Calculated properties

According to r2SCAN meta-GGA, neutral antisite Na on the Cd sublattice in Na₂CdBr₄ (Cmmm) (28 atoms/cell) has a net spin moment of the cell of 1 μB and a largest spin moment on one atom of 0.102 μB.
According to DFT (PBEsol), Cl substituting for C in Al4CO4 (Cmc21) (1 in 4) has a net spin moment of the cell of 1 μB and a largest spin moment on one atom of 0.053 μB.
According to HISS+SOC, AuNiSb(110) (F-43m) (10.6 Å slab) has a work function of 4.98 eV.
According to DFT (PBEsol), Au₂Al(001) (Pnma) (4.4 Å slab) has a surface energy of 1.28 J/m2.
According to r2SCAN meta-GGA, orthorhombic gadolinium nickelate(100) (8.2 Å slab) has a surface energy of 1.45 J/m2.
According to HSE06 hybrid DFT, Ag substituting for Y in β-Y2Si2O7 (C2/m) (1 in 6) has a computed widest gap near the Fermi level of 4.280 eV, a computed gap between filled and empty levels of 2.042 eV, a net spin moment of the cell of 2 μB and a largest spin moment on one atom of 0.855 μB.
At the HSE06 hybrid DFT level, CdHg₂SeTe₂(010) (Cmc2₁) (11.7 Å slab) shows an electron affinity of 4.28 eV.
At the HSE06 hybrid DFT level, BaSrS₁₂ (C2) shows a computed band gap of 2.91 eV.
According to HSE12, a neutral vacant S site in a sheet of platinum disulphide (36 atoms/cell) (remark: doubtful) has an ionization energy of 6.41 eV.
According to DFT (PBEsol), Cr₂Rh₃Pt₄ (C2/m) (remark: not the ground state; without LO-TO splitting) has a highest zone-center phonon frequency of 230 cm-1.
At the DFT (PBEsol) level, a (100)-oriented slab of Pd₂AuIn₂ (approximately 11 Å thick, indexed in the ordered unit cell, with Sn on the outermost In sites) shows a work function of 4.57 eV.
According to r2SCAN meta-GGA, substitutional Bi on the Pb site in Sr₂PbSnO₆ (P2₁/c) (site fraction 1/4) has a substitution energy of 0.12 eV.
According to r²SCAN+D3(BJ), a neutral vacant Hf site (site 1 of 3) in Hf₃TiS₂Se₆ (P3m1) (48 atoms/cell) (remark: doubtful: the moment doesn't fit the electron count, so bands are partly filled on this k-mesh) has a net spin moment of the cell of 2.638 μB and a largest spin moment on one atom of 0.348 μB.
At the DFT (PBEsol) level, ScAgAs₂ (P4/nmm) shows a volume of 18.0 Å³/atom.
At the HSE06 hybrid DFT level, substitutional Ta on the Fe site (site 2 of 2) in hexagonal BaFeO₃ (site fraction 1/6) shows a density of states within about 0.4 eV of the Fermi level of 0.003 states/eV per atom, a net spin moment of the cell of 21 μB and a largest spin moment on one atom of 4.088 μB.
According to r2SCAN meta-GGA, FrScSe₂(11-20) (P6₃/mmc) (10.0 Å slab) has an ionization energy of 3.98 eV.
At the HISS level, Sc₄TiN₄(100) (I4/m) (7.0 Å slab) shows a work function of 2.00 eV.
At the DFT (PBEsol) level, P substituting for Te in ScPd5Te (P4/mmm) (1 in 4) shows a substitution energy of -0.63 eV.
At the rev-vdW-DF2 level, WMoS3Te (Pm) shows a hole mass (harmonic mean over directions) of 1.004 m_e.
In the lab, HCrO2 (phase not stated) shows an optical gap of 3.0 eV (n-type inner layer of passive film on Cr, pH 8.5 buffer, photocurrent spectroscopy). According to r²SCAN+rVV10, a neutral vacant O site (site 1 of 2) in HCrO₂ (Cc) (32 atoms/cell) has a computed widest gap near the Fermi level of 1.584 eV and a computed gap between filled and empty levels of 1.584 eV.
According to r2SCAN meta-GGA, WCr₃Al₂C₂(11-20) (P3m1) (7.2 Å slab) (remark: doubtful) has a work function of 4.11 eV.
According to PBEsol+D3(BJ), Al₅In₂GaSb₄As₄ (P1) (remark: doubtful: the gap is so narrow that the bands may be inverted) has a hole mass (harmonic mean over directions) of 0.239 m_e.
According to BEEF-vdW, CaZnGe (P-62m) (remark: doubtful: it includes the strain energy of another functional's geometry) has a formation energy of -0.47 eV/atom.
As measured, Pd (fcc, Fm-3m) has a mean surface energy of 2.1 J/m². According to r²SCAN+rVV10, palladium(111) (Fm-3m) (13.4 Å slab) (remark: doubtful: it includes the strain energy of another functional's geometry) has a surface energy of 1.86 J/m2.